| Formula | System | Theory | Remark | Result |
|---|---|---|---|---|
| elementary step CHCHCHCHC* + * → CCHCHCHC* + H* on θ-CuAl2(001) with Al termination | - | harmonic transition-state theory on rev-vdW-DF2 | this method missed its lab check on barriers | 200 °C forward rate constant, log10(k/s⁻¹) 5.4; 300 °C forward rate constant, log10(k/s⁻¹) 6.8; 400 °C forward rate constant, log10(k/s⁻¹) 7.8; 300 °C reverse rate constant per site at unit coverages, log10(k/s⁻¹) 6.7 |
| the reaction SiCl2F2* → SiCl2F* + F* on Si-terminated Mo3Si(110) | - | harmonic transition-state theory on optB88-vdW//rev-vdW-DF2 | the same calculation in rev-vdW-DF2 missed its lab check on barriers; DFT didn't follow the whole path | 200 °C forward rate constant, log10(k/s⁻¹) 8.2; 300 °C forward rate constant, log10(k/s⁻¹) 8.8; 400 °C forward rate constant, log10(k/s⁻¹) 9.3; 300 °C reverse rate constant per site at unit coverages, log10(k/s⁻¹) 2.4; log10 of the fraction of gas-phase collisions with the surface that lead to reaction at 300 °C -3.7 |
| reaction Ni(EtCp)2* → Ni(cyclo[C(CHCH3)CHCHCHCH])(EtCp)* + H* on Ni-terminated δ-Ni2Si(100) (axes b < a < c) precovered with 22.9 Ni per nm² | 1.57 nm² surface supercell | harmonic transition-state theory on r2SCAN+rVV10//rev-vdW-DF2 | the same calculation in rev-vdW-DF2 missed its lab check on clean surfaces' barriers; may include the slab's own magnetism; may be too fast, as any rise to the separated fragments isn't counted | 200 °C forward rate constant, log10(k/s⁻¹) 10.5; 300 °C forward rate constant, log10(k/s⁻¹) 10.9; 400 °C forward rate constant, log10(k/s⁻¹) 11.2; log10 of the fraction of gas-phase collisions with the surface that lead to reaction at 300 °C 0.0 |
| the reaction Ru(C2H5)Cl(CO)3* → RuCl(CO)3* + C2H5* on Ru(0001) | - | harmonic transition-state theory on optB88-vdW//rev-vdW-DF2 | the same calculation in rev-vdW-DF2 missed its lab check on barriers; a ligand is bound by another atom than usual; only an estimate, as no saddle converged | 200 °C forward rate constant, log10(k/s⁻¹) -1.1; 300 °C forward rate constant, log10(k/s⁻¹) 1.5; 400 °C forward rate constant, log10(k/s⁻¹) 3.3 |